- Mg1 Se4 Zn3 (space group P-43m), O_i defect, alloy with an ordered atomic arrangement: HSE (remark: a lower state may be missing; this method missed its lab check) maximum stable charge state, q_max 1 e, lowest value of q among the stable charge states -2 e
- Ga3AlP4 (space group P-43m), Na on Ga's site, an ordered alloy: HSE maximum stable charge state, q_max 0.00 e, lowest value of q among the stable charge states -2 e
- Al3 As4 In1 (space group P-43m), Cr_Al defect, alloy with an ordered atomic arrangement: DD-RSH-CAM (remark: this method missed its lab check) maximum stable charge state, q_max 0.00 e, lowest value of q among the stable charge states -1 e
- Cd1 Mg3 Te4 (space group P-43m), Li_Cd defect, alloy with an ordered atomic arrangement: HSE (remark: a lower state may be missing; a further charge may be stable; not checked against measurements) maximum stable charge state, q_max 1 e, lowest value of q among the stable charge states -1 e
- Al1 Ga1 Sb2 (space group P-4m2), vanadium-for-Ga substitution, alloy with an ordered atomic arrangement: HSE (remark: this method missed its lab check) maximum stable charge state, q_max 0.00 e, lowest value of q among the stable charge states -1 e